Computed values

hybrid DFT (HSE06) gives YPdGa$_{6}$ [No. 123] (remark: doubtful) a density of states within about 0.2 eV of the Fermi level of 0.244 states/eV per atom.